Simulation summary

r2SCAN+rVV10//rev-vdW-DF2 predicts that Al(C2H5)Cl2 adsorbed on Al/Rh-terminated RhAl(110) (remark: the same calculation in rev-vdW-DF2 missed its lab check on binding energies) has a harmonic free energy of adsorption at 10 Pa (200 °C) of -0.88 eV, a harmonic free energy of adsorption at 10 Pa (300 °C) of -0.62 eV and a harmonic free energy of adsorption at 10 Pa (400 °C) of -0.36 eV.

rev-vdW-DF2 predicts that atomic Cl adsorbed on Sc/Si-terminated ScSi(010) (axes c < a < b) (remark: this method missed its lab check on binding energies; the program warned about an electronic state) has a harmonic free energy of adsorption at 10 Pa (200 °C) of -3.85 eV, a harmonic free energy of adsorption at 10 Pa (300 °C) of -3.65 eV and a harmonic free energy of adsorption at 10 Pa (400 °C) of -3.45 eV.

rev-vdW-DF2 gives surface-bound SiCl3I on silicon-terminated NiSi2(111) (remark: this method missed its lab check on binding energies) a harmonic free energy of adsorption at 10 Pa (200 °C) of 0.79 eV, a harmonic free energy of adsorption at 10 Pa (300 °C) of 1.04 eV and a harmonic free energy of adsorption at 10 Pa (400 °C) of 1.29 eV.

rev-vdW-DF2 predicts that SiH4 adsorbed on Ni-terminated δ-Ni2Si(100) (axes b < a < c) (remark: this method missed its lab check on binding energies) has a harmonic free energy of adsorption at 10 Pa (200 °C) of -0.58 eV, a harmonic free energy of adsorption at 10 Pa (300 °C) of -0.35 eV and a harmonic free energy of adsorption at 10 Pa (400 °C) of -0.12 eV.